DFT results

layered hexagonal (held flat) GaN with Li on 2.08% of the cation sites and Ti on 4.17% of the cation sites, stress-free, one quasi-random Ga45Ti2LiN48 cell | r²SCAN (remark: not checked against measurements) | energy above the wurtzite phase 425.2 meV per formula unit